| formula | space group | case | theory | electron effective mass [electron masses] |
|---|---|---|---|---|
| NaLiB2C2 | P-6m2 | +3% uniaxial strain along [0001] | r²SCAN | 1.14 |
| Tl<sub>2</sub>CdSiS<sub>4</sub> | #121 | at the lattice parameters of Tl<sub>2</sub>CdGeS<sub>4</sub> | r²SCAN | 0.41 |